DFT results

[PBEsol] clean p(2×2)-reconstructed Si(100) surface with asymmetric dimers, band of the antisymmetric deformation of CH3 bonded to N (mixed with the bend of CH bonded to two C and Hf; 12 modes per cell) at the reacting site after the step HfCp(NMe2)3 → Hf(C5H5)(NMe2)2* + NMe2*, cell covering 1.2 square nanometres (remark: the product may have lower forms): intensity-weighted mean harmonic frequency = 1406 cm^-1
[harmonic transition-state theory on RPBE//rev-vdW-DF2] loss of one F atom from adsorbed MoO2F2 to the Mo(110) surface, leaving MoO2F* and F*, at an aluminum precoverage of 14.3 atoms per nm², 1.12 nm² of surface per periodic cell (remark: may be too fast, as any rise to the separated fragments isn't counted): common logarithm of the reaction probability per molecule striking the surface from the gas at 300 °C = 0.0
[HSE06] O interstitial near the o-HfO2(100)/a-SiO2 interface, 5.6 Å into the orthorhombic HfO2 from interface 2, bonded to 3 Hf + 1 O at charge 0, bonded to 3 Hf at charge -2 (remark: one site in one model; a metastable level; this method missed its lab check; includes rebonding): vertical trap level above EV of orthorhombic HfO2 for charge -1 to 0 = 0.21 eV, relaxation energy after the vertical transition from charge -1 to 0 = 2.69 eV, ΔQ = (Σ mi ΔR_i²)^½ between charge states 0 and -1 = 4.5 amu^½ Å
[r2SCAN] amorphous In-Ga oxide (In:Ga = 1:2), O atom (bonded to 3 Ga; 2.69 Å from the defect) at interstitial H (charge +1; as a hydroxyl; nearest metals Ga at 2.4 Å, Ga at 2.4 Å, Ga at 3.0 Å, Ga at 3.1 Å and In at 3.4 Å) (remark: such values missed their lab check; a learned potential made the glass; the sign means little, as η is near 1): nuclear quadrupole coupling constant C_Q of ¹⁷O = 4.39 MHz, asymmetry parameter η of the electric field gradient tensor = 0.99
[r²SCAN + harmonic transition-state theory] regular Si-N bond near the Si3N4/Si(001) interface, 1.7 Å into the amorphous Si3N4 from interface 2, total charge 0, reaction: among the atoms of Si-N + H2, a step that breaks H-H and forms Si-H and N-H (remark: one path at one site in one model; a more direct path may be much lower; only H's modes are counted; no tunnelling; not checked against measurements): kH/kD for the forward reaction at 125 °C = 1.7, kH/kD for the forward reaction at 400 °C = 1.8, reverse-rate isotope ratio, H over D, at T = 125 °C = 2.8, reverse-rate isotope ratio, H over D, at T = 400 °C = 2.0
[HISS] substitutional zinc (Zn_Hf) near the interface in an amorphous HfO2-on-InGaZnO4 stack, both layers amorphous, 6-coordinated site (all O) in amorphous HfO2, 2.6 Å away from interface 2 (remark: one site in one model; a metastable level in HSE06; includes a wider rearrangement of the stack; the same calculation in HSE06 missed its lab check): thermodynamic charge-state transition energy (0/-1) measured from the valence band top of amorphous InGaZnO4 = 2.52 eV
[r²SCAN with semicore states] amorphous In-Zn oxide (In:Zn = 5:1), In atom (bonded to 6 O at 2.06 to 2.33 Å), defect-free, quenched sample 6 (remark: such values missed their lab check, which had only other elements; a learned potential made the glass): ¹¹⁵In NQCC (C_Q) = 289 MHz
[HISS] β-gallium sesquioxide, magnesium at the gallium position adjacent to a gallium monovacancy, first Ga site 4-coordinate by O, mean 1.84 Å, second Ga site 6-coordinate by O, mean 2.00 Å, spin-only moments 2 μB (charge -2) and 1 μB (charge -3), charge -2 in a higher-lying local minimum (remark: the pair isn't bound at some charges; an unsure charge correction; its two charges lie on unlike sites; such values missed their lab check): vertical PL energy, conduction band electron captured by the defect at q = -2 = 1.37 eV, vertical photoionization energy for electron emission from charge state -3 = 4.41 eV